First-principles data

Within r2SCAN, rhombohedral EuOH [R-3m, No. 166] (-4.5% biaxial strain in the (0001) plane, other dimensions held) is found to have a lowest optical phonon at the zone centre (negative if imaginary) of 103.3 cm⁻¹.
rhombohedral Zn3BeTe4 [R3m, No. 160] was studied in PBEsol, where its lowest optical phonon at the zone centre (negative if imaginary) equals 35.77 cm⁻¹.
Within TASK, InPO4 [I41/amd] is found to have a mean electron mass of 0.41 electron masses.
Within r²SCAN+D3(BJ)-ATM, monoclinic Ga2CuLiSeS3 [Cm, No. 8] is found to have a mean electron mass of 0.22 electron masses.
Within r2SCAN, rhombohedral Al2BiLaO6 [R3, No. 146] (+1% biaxial strain in the (0001) plane) is found to have a lowest optical phonon at the zone centre (negative if imaginary) of 76.97 cm⁻¹, a mean electronic relative permittivity of 5.022, a long-wavelength refractive index (mean over directions) of 2.241 and a birefringence (extraordinary less ordinary index) of -0.047.
Within PBEsol, orthorhombic BiInCdMg [Pmmm, No. 47] (remark: doubtful) is found to have an energy of mixing from Mg2InBi and Cd2InBi in the P4/mmm structure of -15.72 meV/atom.
trigonal Ga2TeS [P-3m1, No. 164] (+2.25% shear strain between [1-100] and [0001]) was studied in r²SCAN+D4, where its computed band gap equals 1.1 eV.
Zn6S2TeSe3 [P1] (+0.75% uniaxial strain along [001]) was studied in r2SCAN, where its lowest optical phonon at the zone centre (negative if imaginary) equals 56.93 cm⁻¹, its mean electronic relative permittivity equals 6.375 and its long-wavelength refractive index (mean over directions) equals 2.525.
Within PBEsol, MgY2Cu [P4/mmm] (remark: doubtful) is found to have a resistivity from phonons at 300 K (in the basal plane) of 44.26 μΩ cm.
rhombohedral Mn2SrBa2O8 [R-3m, No. 166] (-0.75% biaxial strain in the (0001) plane) was studied in HSE06 (remark: without LO-TO splitting), where its top optical phonon equals 895 cm⁻¹.
rhombohedral MoNb3O6 [R3, No. 146] was studied in LDA+U, where its computed band gap equals 0.0 eV.
Hf3Zr5Al4 [Cm] was studied in HISS, where its volume equals 21 Å³ per atom.
Within r2SCAN, tetragonal AlZn2KS4 [I-42m, No. 121] (remark: doubtful: two programs disagree under PBEsol) is found to have a lattice constant c of 9.297 Å.
Within GW (G0W0@r²SCAN), monoclinic Al2CaSrSi2O8F2 [C2, No. 5] (-0.75% biaxial strain in the (010) plane) is found to have a computed smallest direct gap of 8.267 eV.
Within Stillinger-Weber (force field), trigonal Zn5HgS6 [P3m1, No. 156] is found to have an elastic constant C44 of 20.98 GPa, a Poisson's ratio (Hill average) of 0.367, a longitudinal speed of sound in a polycrystal of 4.744 km/s, a transverse speed of sound in a polycrystal of 2.176 km/s and an elastic Debye temperature of 266.2 K.
Within PET-OMat-S (machine-learned potential), hexagonal AuBaSi [P63/mmc, No. 194] is found to have a lowest optical phonon at the zone centre (negative if imaginary) of 44.82 cm⁻¹.
Within PBEsol, tetragonal Cd2SiS4 [I-42m, No. 121] (+1% uniaxial strain along [100]) is found to have a static permittivity of 9.
Sr2PdGa3 [P-6m2] was studied in PBEsol, where its volume equals 24 Å³ per atom.
Within PBEsol, tetragonal Zn3Mg2O5 [I4/mmm, No. 139] (+3% biaxial strain in the (001) plane) is found to have a volume of 10 Å³ per atom.
Hf2ZrS2Te2Se2 [C2/m] was studied in rMS-RPBEl (remark: doubtful: it includes the strain energy of another functional's geometry), where its energy of formation equals -1.2 eV per atom.
Within r2SCAN, AgAlSSe [I212121] (remark: without LO-TO splitting) is found to have a top optical phonon of 430 cm⁻¹.
La2Pd2GeAs [P-6m2] was studied in rev-vdW-DF2, where its energy of formation equals -1.1 eV per atom.
Pb3MgSe4 [R-3m] was studied in GFN1-xTB (tight binding), where its elastic constant C44 equals 50.21 GPa, its Poisson's ratio (Hill average) equals 0.330, its longitudinal speed of sound in a polycrystal equals 3.877 km/s, its transverse speed of sound in a polycrystal equals 1.955 km/s and its elastic Debye temperature equals 224.8 K.
Within r2SCAN, orthorhombic SnAlAgSc [Pmmm, No. 47] (on the lattice of ScAgGaSn) is found to have a resistivity at 300 K of 12 μΩ cm.